1. 3C-SiC [F-43m], Pt on C's site, neutral: hybrid DFT (HSE06) (remark: from a small supercell, whose images affect the defect strongly) distance from Pt to Si (the 3 nearest Si) 2.25 Å, stretching force constant between Pt and Si (the 3 nearest Si) 13.6 eV/Å², distance from Pt to Si (the 4th nearest Si) 2.28 Å, stretching force constant between Pt and Si (the 4th nearest Si) 12.7 eV/Å²
2. NiSi₂, densely packed, square-faceted A step on the (111) facet, fluorite structure, unreconstructed, terrace ending in a whole Si-Ni-Si layer, one layer high, from the vicinal (223) surface with terraces 15.4 Å wide, lowest-energy edge termination in PBEsol at midway chemical potentials, whose least coordinated atom is Si with 5 neighbours, stoichiometric: LDA on rescaled PBEsol geometries (remark: such dipoles came out smaller than the few measured ones) step dipole moment per period (positive if it lowers the work function) -0.352 D
3. interstitial H in amorphous InGaZnO4 (cooled at 270 K/ps), mean over 4 sites with 1 In + 1 Ga around the hydroxyl's O: hybrid DFT (HSE06) (remark: a learned potential made the glass; not checked against measurements) lowest single-hop barrier (charge +1, the proton moves to another O) 0.82 eV
4. gaseous MoCl5(AsH3), name: (arsine)pentachloromolybdenum: ωB97M-V//ωB97X-D3(BJ) (remark: not checked against measurements) adiabatic ionization energy (the cation is in loosely held pieces) 7.93 eV, vertical electron affinity 3.75 eV
5. bare W(110), surface W atom (bonded to 10 W, and to Cl and Mo of the adsorbate; 0.1 Å above the adsorbate-free surface's top heavy atom; one of 2 alike) beside reacted MoCl5 (split into Cl2Mo (on W) and 3 × Cl (on W)), coverage 0.88 per nm²: r2SCAN+rVV10 (remark: other products may be lower) shortest bond length W-W 2.67 Å, longest bond length W-W 3.22 Å, bond length W-Cl (to the adsorbate) 2.55 Å, bond length W-Mo (to the adsorbate) 2.95 Å
6. amorphous mixed oxide of indium, gallium and zinc in the atomic proportions 1:3:2, Zn atom (bonded to 4 O; 3.51 Å from the defect) at interstitial H (charge -1; as H on metal; nearest metals Ga at 1.5 Å, Zn at 2.5 Å, In at 2.5 Å, Ga at 3.0 Å and Zn at 3.4 Å): HSE06 on r2SCAN geometries (remark: such values missed their lab check; a learned potential made the glass; usually not the lowest form at this charge) quadrupole coupling C_Q of ⁶⁷Zn 24.2 MHz
7. bulk Co [P63/mmc], etch reaction Co(s) + 2 HCl(g) + 2 PMe3(g) → CoCl2(PMe3)2(g) + H2(g): RPBE//r2SCAN+rVV10 (remark: only r2SCAN+rVV10 has a lab check's verdict; another spin state is close in energy) overall reaction energy per atom removed -1.21 eV
8. bare TiN(100) versus amorphous SiO2 with 4.1 OH per nm², initial uptake of bis(ethylbenzene)molybdenum after the inhibitor (dimethylamino)trimethylsilane (100 Pa; a full layer wherever it stays), precursor at 10 Pa: transition-state theory on rev-vdW-DF2//r2SCAN+rVV10 (no better than guessing on published processes) (remark: this method missed its lab check on sticking probabilities; first steps on ideal surfaces, not a film's selectivity; one patch of a glass that a learned potential made; the limits are for a further step that takes 1 s or no time; the slab has a lower form; this approach missed its lab check on selectivity; uptake on SiO2 is rough; uptake on TiN(100) may be too high) lower limit of log10 of the uptake rate on TiN(100) over that on SiO2 (150 °C) 36.0, lower limit of log10 of the uptake rate on TiN(100) over that on SiO2 (250 °C) 29.1, upper limit of log10 of the uptake rate on TiN(100) over that on SiO2 (150 °C) 46.0, upper limit of log10 of the uptake rate on TiN(100) over that on SiO2 (250 °C) 39.9
9. monoclinic Ga₂O₃, F_O-Li_Ga pair, in its lowest form at each charge: hybrid DFT (HSE06) (remark: not checked against measurements) transition level above valence band (0/-1) 1.35 eV, pressure coefficient of the transition level's height above the valence band (0/-1) -7 meV/GPa, pressure coefficient of the transition level's depth below the conduction band (0/-1) 53 meV/GPa
10. bulk SiGe (F-43m) in which 0.926% of the germanium sites are occupied by antimony (impurity density 2.2×10²⁰ cm⁻³), ordered alloy, periodic array of neutral dopants, at the undoped r2SCAN lattice, no spin-orbit coupling: TASK on r2SCAN geometries (remark: not checked against measurements) shift of the valence band edge on doping (aligned at the host's cores) -0.014 eV, spectral weight kept by the valence band edge 100 %, share of the valence band edge on Sb 0.6 %, shift of the conduction band edge on doping (aligned at the host's cores) -0.030 eV, spectral weight kept by the conduction band edge 99 %, share of the conduction band edge on Sb 1.7 %
11. polar orthorhombic (Pca2_1) HfO₂, Al on 3.12% of cation sites, Gd on 3.12% of cation sites, compensating O vacancies on 1.56% of O sites, stress-free, one quasi-random Hf30AlGdO63 cell, single domain, axis 1 the long one and 3 along the polarization as counted from fluorite: hybrid DFT (HSE06) (remark: not checked against measurements) piezoelectric constant d33 -1.9 pm/V, piezoelectric constant d31 -5.5 pm/V, piezoelectric constant d32 -1.1 pm/V, piezoelectric constant d15 -4.6 pm/V, piezoelectric constant d24 6.6 pm/V, piezoelectric constant d33,f of a clamped film (along c) -3.49 pm/V
12. the aqueous equilibrium [Ru(H2O)6]³⁺ + C3H6NO2⁻ ⇌ [Ru(C3H6NO2)(H2O)4]²⁺ + 2 H2O, ligand, in any protonation state: L-alaninate: LC-ωPBE-D3(BJ)/SMD//B3LYP-D4 with no outer waters (remark: the same calculation in ωB97M-V/SMD missed its lab check; the method's mean absolute error on like measurements is 8.8 log units) log10 of the binding constant at 25 °C 30.7
13. cubic InP [F4̄3m, #216], Ge_In, charge +1, no free-carrier scattering: HSE06 (partly with r2SCAN force constants) + T-matrix and Boltzmann transport (remark: the same calculation in r2SCAN missed its lab check on dopants that give free carriers; the defect's scattering is probably a little low) lattice thermal conductivity at 300 K (1e17 defects/cm³) 71.6 W/(m K), lattice thermal conductivity at 300 K (1e18 defects/cm³) 70.9 W/(m K), lattice thermal conductivity at 300 K (1e19 defects/cm³) 64.8 W/(m K), lattice thermal conductivity at 300 K (1e20 defects/cm³) 41.2 W/(m K), lattice thermal conductivity at 300 K (1e21 defects/cm³) 17.9 W/(m K)
14. TiF₃ adspecies on the Si termination of C54 TiSi₂(111): detailed balance with unit sticking on rev-vdW-DF2 (remark: this method missed its lab check on binding energies) log10 of the desorption rate constant in s⁻¹ (200 °C) -1.5, log10 of the desorption rate constant in s⁻¹ (300 °C) 1.6, log10 of the desorption rate constant in s⁻¹ (400 °C) 3.7
15. isolated neutral Re–Bi atom pair, lowest electronic state found, relative to the separate atoms: scalar-relativistic PBE0 (remark: not checked against measurements) interaction energy (1 Å apart) 367.1 eV, interaction energy (1.1 Å apart) 236.4 eV
16. reaction Cu(acac)* + O* → Cu* + CH3C(O)2CHC(CH3)O* on Cu(111), acac: acetylacetonate: optB88-vdW//rev-vdW-DF2 (remark: the same calculation in rev-vdW-DF2 missed its lab check; the saddle is only one stage's, and another may be higher; DFT didn't follow the whole path) activation barrier from the separately adsorbed reactants 1.18 eV
17. gaseous SbCl2(OH2), name: aquadichloroantimony: ωB97M-V//ωB97X-D3(BJ) (remark: not checked against measurements) adiabatic ionization energy 7.14 eV
18. NH₂/NH₃-terminated AlN(0001) (75%/25% of top-layer Al sites) after N-H* + MoF₆ → N-MoF₅* + HF, H2 adsorbed, 1.00 nm² cell: ωB97M-V//r2SCAN+rVV10 (remark: not checked against measurements; the polar slab has an unscreened field; the precursor's own reaction is doubtful; the reference surface relaxed to a lower form) molecular adsorption energy (negative if bound) -0.11 eV
19. SiH₃/NiSi(010), clean surface, Pnma setting (b shortest), coverage 0.89 per nm², intact: rev-vdW-DF2 (remark: not checked against measurements; may include a relaxation of the slab itself; the thin slab distorts; the surface is metastable, as it has a lower form; at best metastable, as a reacted form is lower in r2SCAN+rVV10) adsorption energy (negative if bound) -2.53 eV
20. (101)-oriented alpha-cristobalite SiO₂ with 4.9 Q3 Si-OH surface sites per nm², band of the bend of OH bonded to Si (mixed with the motion of the slab's own bonds; the lower in wavenumber of 2 such; one mode per cell) at the reacting site after the step O-H* + SiH2I2 → O-SiH2I* + HI, 1.6 nm² cell: DFT (PBEsol) (remark: not checked against measurements; the product may have lower forms; less sure, as it couples to atoms that were held; rough, from few k-points) infrared intensity (per cell, summed over both in-plane directions) 230 km/mol
21. amorphous Al₂O₃ with 7.2×10¹⁴ OH/cm², reaction Hacac → acac* + H* (by O-H scission; Hacac = acetylacetone (enol)), 1.11 nm² cell, gas at 10 Pa: transition-state theory on ωB97M-V//r2SCAN+rVV10 (remark: r2SCAN+rVV10 missed its lab check on sticking probabilities; a lower path may exist; one patch of a glass that a learned potential made; the product can fall back, so it assumes a further step that takes 1 s; the slab has a lower form; with estimated vibrations) log10 of the net rate per site in s⁻¹, ignoring competing reactions (150 °C) -3.2, log10 of the net rate per site in s⁻¹, ignoring competing reactions (250 °C) -3.8, log10 of the net rate per site in s⁻¹, ignoring competing reactions (350 °C) -5.5, log10 of the net rate per site in s⁻¹, ignoring competing reactions (450 °C) -6.8
22. m-HfO₂, C_O-Ta_Hf pair, charge +2, at a 3-fold site of O, C1 symmetry, local vibrational mode: the only one, mainly a stretch of O-C: HSE06 at r2SCAN's lattice (remark: its lab check passed, but had no case like this) harmonic wavenumber 964 cm-1
23. gas-phase ligand exchange between IrCl(CO)₃ and AlH₃ to form IrH(CO)₃ and AlH₂Cl: PW6B95-D3(BJ)//ωB97X-D3(BJ) (remark: not checked against measurements) reaction enthalpy at 298 K -93.5 kJ/mol
24. Sb-substituted Ge (Fd-3m, dopant site fraction 3.12%, dopant density 1.4×10²¹ cm⁻³), periodic array of neutral dopants, at the undoped r2SCAN lattice, no spin-orbit coupling, conduction band edge taken at L: HSE06 on r2SCAN geometries (remark: this method missed its lab check; the band edge that is followed isn't the host's outermost in this method) calculated change in the band gap (undoped host with as many electrons in jellium) -0.025 eV